Calculated properties

1. SnSiS2Te2 [P21]: BEEF-vdW average electron effective mass 2.47 m_0
2. RbAlC2O6 [R-3]: mBJ average electron effective mass 1.70 m_0
3. Li2AcBS4 [I-42m]: r2SCAN+D3(BJ)-ATM average electron effective mass 0.44 m_0
4. Sr4Sb2O [I4mm]: LDA average electron effective mass 0.19 m_0
5. BaTiAs2O8 [P-3]: PBEsol (remark: doubtful) average electron effective mass 2.13 m_0
6. Li2CdBr4 [P-42m]: PBEsol average electron effective mass 0.33 m_0
7. AuAlSe2 [I-42d]: TASK average electron effective mass 0.15 m_0
8. TlSbTeO6 [P312]: LMBJ average electron effective mass 0.51 m_0
9. ordered NaBr0.75I0.25 [Pm-3m]: HSE06 average electron effective mass 0.31 m_0
10. GeBi4STe6 [P-3m1]: BEEF-vdW average electron effective mass 0.22 m_0
11. CaAl2Si2O8 [P-3]: MS2 average electron effective mass 0.46 m_0
12. MgBeZn2O4 [I-42m]: r2SCAN+rVV10 average electron effective mass 0.32 m_0
13. BaSr2Pb3SeS5 [Cm]: PBEsol average electron effective mass 0.26 m_0
14. HgZn2SeTe2 [Imm2]: PBEsol+D3(BJ) average electron effective mass 0.03 m_0
15. Y3MoO6 [R-3]: GAM (remark: doubtful) average electron effective mass 1.77 m_0
16. Mg5ZnTeS2Se3 [P1]: r2SCAN average electron effective mass 0.22 m_0
17. Rb5NaSOTe [P4mm]: HISS average electron effective mass 0.45 m_0
18. CaMg2CdO4 [Cmmm]: SG4 average electron effective mass 0.28 m_0
19. PtSiS3 [C2/m]: r2SCAN+rVV10 average electron effective mass 0.56 m_0
20. Sr2MgP2 [Cmc2_1]: EV93 average electron effective mass 0.41 m_0
21. NaK2OCl [P4/mbm]: v2-sregTM average electron effective mass 0.40 m_0
22. NaCdSb [P4/nmm]: r2SCAN+rVV10 average electron effective mass 0.20 m_0
23. BaSr3Mg2SbAs3 [Cm]: PBEsol average electron effective mass 0.16 m_0
24. BaGa2PbO6 [R-3]: mTASK average electron effective mass 0.54 m_0
25. ordered BiSeI0.5Br0.5 [Pm]: TASK average electron effective mass 0.35 m_0
26. SrPdCl6 [R-3]: N12 average electron effective mass 2.49 m_0
27. ordered In0.25Al0.75Sb0.5As0.5 [Cm]: r2SCAN average electron effective mass 0.11 m_0
28. Zn4S2SeTe [P-4m2]: PBEsol average electron effective mass 0.12 m_0
29. Ga2AlP2As [I-4m2]: SCAN (remark: doubtful) average electron effective mass 0.36 m_0
30. ordered ZnSnAs1.5Sb0.5 [C2]: mBJ average electron effective mass 0.05 m_0
31. TlZnInI2Br4 [C2]: PBEsol average electron effective mass 0.83 m_0
32. Mg3PCl3 [Pm-3m]: PBEsol average electron effective mass 0.34 m_0